According to r2SCAN meta-GGA, WCrSi (space group Cmcm) (nonmagnetic calculation) has a density ρ of 11.51 g/cm³, a cohesive energy of the solid of 5.54 eV/atom and a density of states at the Fermi level of 0.636 per eV per atom.